Simulation summary

tetragonal Ge2Pt3SiTi3 (space group #119) by GGA-PBEsol -> elastic constant C13 141.8 GPa, elastic constant C33 230.4 GPa, elastic constant C44 88.93 GPa, Poisson's ratio (Hill average) 0.326, longitudinal speed of sound in a polycrystal 5.172 km/s, transverse speed of sound in a polycrystal 2.626 km/s
monoclinic PbS2Sn (space group #8) by r2SCAN+rVV10 -> volume 26.1 Å³ per atom
monoclinic F6HfMg (space group #12) by GGA-PBEsol (remark: doubtful: two programs disagree under PBEsol) -> formation energy -3.71 eV per atom
rhombohedral Hg4Mg3S5Se2 (space group #160) by SCAN+rVV10 -> volume 25.1 Å³ per atom